First-principles data

We ran MACE-MPA-0 (machine-learned potential) on MnPd4Cu3Ni [Fmm2, #42] (at 6 GPa) and found that its volume is 13.2 Å³/atom.
When Nb6AgPd3 [Amm2] is calculated with GGA-PBEsol, the volume is 16.6 Å³/atom.
When Ba3SnS4 [P4/mmm, #123] is calculated with r²SCAN, the volume is 31.2 Å³/atom.
When Cs2Li2NiPdSe4 [Pmm2] is calculated with HSE06, the mean electron mass is 0.62 m_e.